DFT results

Crystal  Symmetry  Method  Mean atomic volume [Å3/atom]
PtTeSe$_{4}$  #2  PET-OMat-S+D3(BJ) (machine-learned potential)  23.5